When cubic K (100)/cubic Ge (110) is calculated with r2SCAN+rVV10 (remark: this method failed a lab check: work of separation), the interfacial work of separation is 1.26 J/m^2.
We ran r2SCAN+rVV10 on cubic SrTl (100)/rhombohedral ScAlCO (11-20) (remark: this method failed a lab check: work of separation) and found that its interfacial work of separation is 1.41 J/m^2.
We ran r2SCAN+rVV10 on cubic Al (110)/cubic Ta (110), coincidence cell 2 and found that its interfacial work of separation is 3.65 J/m^2, its minimum distance across the interface d_min is 2.66 angstrom and its Φ(Al) − Φ(Ta) is -0.686 eV.
We ran r2SCAN+rVV10 on orthorhombic PtGe2 (010)/tetragonal CoPt (001) and found that its interfacial work of separation is 3.02 J/m^2, its minimum distance across the interface d_min is 2.33 angstrom and its Φ(PtGe2) − Φ(CoPt) is 0.106 eV.
When I4/mmm NbGa3(001) on P63/mmc Ti2AlN(0001) is calculated with r2SCAN+rVV10, the interfacial work of separation is 4.68 J/m^2, the minimum distance across the interface d_min is 2.62 angstrom and the Φ(NbGa3) − Φ(Ti2AlN) is -0.334 eV.
We ran r2SCAN+rVV10 on Fm-3m ZrN(100) on Fm-3m Cu(100), fit 3 and found that its interfacial work of separation is 2.21 J/m^2, its minimum distance across the interface d_min is 2.16 angstrom and its Φ(ZrN) − Φ(Cu) is -2.45 eV.
We ran r2SCAN+rVV10 on cubic LaZn (110)/cubic CdS (110) (remark: this method failed a lab check: work of separation) and found that its interfacial work of separation is 1.80 J/m^2.
When cubic BaO (100)/tetragonal Cu2ZnGeSe4 (001) is calculated with r2SCAN+rVV10, the interfacial work of separation is 0.924 J/m^2, the minimum distance across the interface d_min is 1.92 angstrom and the interface dipole Δ is -2.12 eV.